At the r2SCAN+rVV10 level, I-42d CdSnP2(110) on I-42d CuGaTe2(110) (remark: not checked against measurements) shows a valence-band offset (CdSnP2 minus CuGaTe2) of -0.71 eV and a conduction-band offset (CdSnP2 minus CuGaTe2) of -0.49 eV.

At the r2SCAN meta-GGA level, the ZrO2/Mo3W interface (remark: a learned potential made the glass) shows a Φm of the separated electrode of 4.094 eV and an ideal work of separation with unrelaxed surfaces of 3.002 J/m².

At the r2SCAN with HSE06 band edges level, Ho on top of InGaAs2 (001) (remark: this method failed a lab check: a barrier's change between two contacts on one III–V crystal; this method failed a lab check: a barrier's change between two nitrides or other such compounds on Si or Ge; 4f levels left out) shows an electron barrier height of -0.49 eV and a hole barrier height of 1.01 eV.

At the r2SCAN+rVV10 with HSE06 band edges level, BaO (100) covered by HfN (100) (remark: this method failed a lab check: a barrier's change between two metals on one substrate) shows an electron barrier height of -0.05 eV and a hole barrier height of 3.28 eV.

At the r2SCAN with HSE06 band edges level, Na on top of AlSb (110) (remark: this method failed a lab check: a barrier's change between two contacts on one III–V crystal; this method failed a lab check: a barrier's change between two nitrides or other such compounds on Si or Ge) shows an electron barrier height of 0.66 eV and a hole barrier height of 0.91 eV.

According to r2SCAN+rVV10, a LaSb (100)/VTc (100) stack has an ideal work of separation of 2.52 J/m², a shortest distance across the interface of 2.65 Å and a contact potential difference of 0.01 eV.

According to HSE06+SOC, the junction between Cd0.5Zn0.5S and Zn0.625Hg0.375S on a (001) ZnSe substrate has a conduction-band offset (Zn0.625Hg0.375S minus Cd0.5Zn0.5S) of -0.425 eV, a valence-band offset (Cd0.5Zn0.5S minus Zn0.625Hg0.375S) of -0.309 eV, a calculated energy gap of Cd0.5Zn0.5S of 2.570 eV and a calculated energy gap of Zn0.625Hg0.375S of 1.836 eV.

At the r2SCAN with hybrid band edges level, the 4H-SiC–AlBO3 interface (remark: a learned potential made the glass) shows a valence-band offset (4H-SiC minus AlBO3) of 3.56 eV.